* LaGaSe2 in P21, at 1 GPa: DFT-PBEsol longest center-to-vertex distance in the Ga coordination polyhedron 3.198 Å, dilatation ΔV/V -1.643 %
* InGaPAs in Pmm2: DFT-r2SCAN longest center-to-vertex distance in the Ga coordination polyhedron 2.464 Å